First-principles data

Within PBE+U, tetragonal Ga2GdPt2 in P4/nmm is found to have a net magnetization of 0.00 Bohr magnetons per atom.
hexagonal ordered Hf0.5Ti0.5N in P-6m2 (-1% biaxial strain in the (10-10) plane) was studied in DFT-PBEsol, where its net magnetization equals 0.15 Bohr magnetons per atom.
Within DFT-PBEsol, Co3NiSiGe in P3m1 is found to have a net magnetization of 0.16 Bohr magnetons per atom.
tetragonal Fe4Ga7V4 in I4/mmm was studied in DFT-PBE, where its net magnetization equals 0.43 Bohr magnetons per atom.
Within DFT-HSE06, rhombohedral Bi2FeO6Sc in R3 (+1% biaxial strain in the (0001) plane) is found to have a net magnetization of 0.50 Bohr magnetons per atom.
Within DFT (LDA), L11 CuNi in R-3m (+2% biaxial strain in the (0001) plane, other dimensions held) (remark: doubtful) is found to have a net magnetization of 0.03 Bohr magnetons per atom.
Within DFT-r2SCAN, hexagonal manganous sulfide (MnS) in P63/mmc (at 5 GPa) is found to have a net magnetization of 0.00 Bohr magnetons per atom.
Within WC, orthorhombic CuF4Ni in Cmmm (-1.5% uniaxial strain along [100]) is found to have a net magnetization of 0.30 Bohr magnetons per atom.
monoclinic FeMnNi3Pd3 in P2/m was studied in revTPSS, where its net magnetization equals 1.21 Bohr magnetons per atom.
cubic F6NiTl3 in Fm-3m was studied in PBE+U, where its net magnetization equals 0.11 Bohr magnetons per atom.
Within DFT (LDA), ScVSe2Te2 in P-6m2 is found to have a net magnetization of 0.10 Bohr magnetons per atom.
Within DFT-PBE, tetragonal chromium(III) phosphide (CrP) in I4/mmm is found to have a net magnetization of 0.00 Bohr magnetons per atom.
GdReO4Cl in P-1 was studied in PBE+U, where its net magnetization equals 1.14 Bohr magnetons per atom.
Within DFT-r2SCAN, NaMn5F12 in Cmmm is found to have a net magnetization of 1.33 Bohr magnetons per atom.
orthorhombic LNO327 (La3Ni2O7) in Cmcm was studied in DFT-r2SCAN, where its net magnetization equals 0.25 Bohr magnetons per atom.
Within PBE+U, orthorhombic AlEuZn in Pnma is found to have a net magnetization of 2.42 Bohr magnetons per atom.
monoclinic As2FeP2 in C2/c was studied in DFT-PBE, where its net magnetization equals 0.00 Bohr magnetons per atom.
orthorhombic AlCo2O4 in Imma was studied in DFT-r2SCAN (remark: not the ground state), where its net magnetization equals 0.71 Bohr magnetons per atom.
hexagonal manganese monoselenide (MnSe) in P63/mmc (on the lattice of NiSe) was studied in AM05, where its net magnetization equals 1.40 Bohr magnetons per atom.
Within TPSS, monoclinic MnN3Th2 in C2/m is found to have a net magnetization of 0.00 Bohr magnetons per atom.
Within DFT-PBEsol, rhombohedral FeMn2Te3 in R-3c (at 4 GPa) is found to have a net magnetization of 0.89 Bohr magnetons per atom.
rhombohedral AuCrO2 in R-3m was studied in DFT-r2SCAN (remark: not the ground state), where its net magnetization equals 0.75 Bohr magnetons per atom.
cubic CMn3Sn in Pm-3m was studied in vdW-DF2, where its net magnetization equals 0.61 Bohr magnetons per atom. Experimentally, CMn3Sn (Pm-3m) has a saturation moment per atom of 0.42 μB (perovskite, ferromagnetic, per Mn atom).
W2MnFe in P4/mmm was studied in WC, where its net magnetization equals 0.57 Bohr magnetons per atom.
Within revTPSS, orthorhombic HfO8Ti2V in Pmmm is found to have a net magnetization of 0.08 Bohr magnetons per atom.
Within DFT-PBE, monoclinic AlBiMn4Pd2 in Cm (remark: not the ground state) is found to have a net magnetization of 1.73 Bohr magnetons per atom.
Within DFT-r2SCAN, orthorhombic CoMnNiPd in Pmmm (-2% biaxial strain in the (100) plane) is found to have a net magnetization of 1.69 Bohr magnetons per atom.
Within DFT-PBEsol, γ-nickel is found to have a net magnetization of 0.63 Bohr magnetons per atom. In experiments on Ni (Fm-3m), the saturation moment per atom is 0.6 μB (bulk value).
Within DFT-PBEsol, CdNiSi2O6 in C2/c is found to have a net magnetization of 0.20 Bohr magnetons per atom.
Within DFT-PBE, monoclinic Ba2O6RuSn in C2/m is found to have a net magnetization of 0.20 Bohr magnetons per atom.
Within PBE+U, monoclinic CoCr2O6Tl in C2/m is found to have a net magnetization of 0.00 Bohr magnetons per atom.
Within DFT-PBEsol, monoclinic Cd2MgMnS4 in Pm (+1.8% shear strain between [100] and [001]) is found to have a net magnetization of 0.62 Bohr magnetons per atom.